Simulation summary

## rhombohedral In2BiTe2 (space group R-3m, rhombohedral)
r2SCAN+rVV10 results
elastic shear modulus: 12 GPa
Young modulus: 31 GPa

## monoclinic Cs3RbO4 (space group C2, monoclinic)
r2SCAN results
density ρ: 4.51 g/cm^3
formation energy ΔE_cp relative to the most competing phases: 15 meV/atom
cohesive energy per atom: 2.89 eV per atom

## monoclinic VO2Br (space group Cm, monoclinic)
r2SCAN+rVV10 results
V/N: 17.9 Å^3/atom

## cubic ScMgCsF6 (space group F-43m, cubic)
r2SCAN results
computed direct gap E_g^dir: 6.92 eV

## tetragonal Al2CoCr2Si4 (space group I4/mmm, tetragonal)
r2SCAN results
V/N: 12.0 Å^3/atom

## KBaBi2O6 (space group Fm-3m)
r2SCAN results
enthalpy of formation: -1.66 eV per atom

## monoclinic MnH3BO4 (space group P21, monoclinic)
PBE results
magnetic moment: 0.00 μ_B/atom

## Cr2V3O6 (space group C2/m)
r2SCAN+U results
maximum local moment m_max: 2.39 μ_B
energy change from FM to the most stable non-FM ordering: -225.5 meV per magnetic atom

## theta-Al2O3 (space group C2/m)
AFQMC on the volume (against r2SCAN) results
volume correction ΔV/V from AFQMC: 0.9 %

## monoclinic Ta2LuTlO8 (space group C2, monoclinic)
r2SCAN results
magnetic moment: 0.00 μ_B/atom

## wurtzite MgSe (space group P63mc)
HSE06 results
computed direct gap E_g^dir: 3.68 eV
experiment: MgSe (zinc blende, F-43m): band gap = 4.05 eV (300 K)

## BaNiSiP2 (space group I-4m2)
r2SCAN results
density ρ: 5.08 g/cm^3
formation energy ΔE_cp relative to the most competing phases: 210 meV/atom
cohesive energy per atom: 4.25 eV per atom
D(E_F): 0.39 per eV per atom